First-principles data

* LiGaTe2 [I4/mcm]: HSE06 hybrid DFT calculated lowest direct band-gap energy E_dir 0.781 eV [experimental value: LiGaTe2 (chalcopyrite, I-42d): band gap 2.31 eV]
* Ga5 Mg1 [R32]: optPBE-vdW calculated Eg 0.00 eV
* LaAuAl [Imm2]: r2SCAN meta-GGA E_f -0.82 eV/atom
* Si1 W1 [P4/nmm], uniaxial strain ε = +1% along [100]: HSE06 hybrid DFT calculated Eg 0.00 eV
* In3 Ru1 [P42/mnm]: mBEEF calculated lowest direct band-gap energy E_dir 0.837 eV
* Hf1 Si7 [Fm-3m]: r2SCAN meta-GGA E_f 0.36 eV/atom
* TiSiC2 [P-4m2], at 3 GPa: BEEF-vdW mean atomic volume 11.7 Å3/atom
* La2FeAlO6 [I4/m], +1.5% biaxial strain in the (001) plane: HSE06 hybrid DFT (remark: not the ground state; without LO-TO splitting) highest optical phonon frequency at Γ 743 1/cm
* Al2 Ga5 P3 Sb4 [R3m], -3% (0001) biaxial strain: HSE12s+SOC mean atomic volume 24.0 Å3/atom
* Au1 Ca1 O2 [C2/m]: WC electron band mass 0.37 m_0
* Zr2CoNi [P21/m]: r²SCAN+rVV10 mean atomic volume 16.1 Å3/atom
* Cs2AuH5 [I4mm]: DFT (PBEsol) lowest zone-centre optic mode frequency (negative when imaginary) 48.36 1/cm, average ε∞ 3.275, long-wavelength index of refraction (isotropic average) 1.810
* B4 P3 Sb1 [Amm2], uniaxial strain ε = +1.5% along [100]: HSE06 hybrid DFT calculated Eg 1.17 eV
* Cl3 Cu1 [C2/m]: r²SCAN+D4 magnetization M 0.00 μB/atom
* Al1 Ga1 O2 S2 Zn1 [C2], +1% (001) biaxial strain: DFT (PBEsol) (remark: without LO-TO splitting) highest optical phonon frequency at Γ 675 1/cm
* cadmium tin arsenide [P-4m2]: r2SCAN meta-GGA c44 33.48 GPa, isotropic Poisson ratio (VRH) 0.305, longitudinal wave speed cL in a polycrystal 3.992 km/s, isotropic aggregate VS 2.116 km/s, Debye temperature from elastic constants 230.8 K [experimental value: CdSnAs2 (I-42d): transverse speed of sound 2.06 km/s, Debye temperature 223 K (from elastic constants)]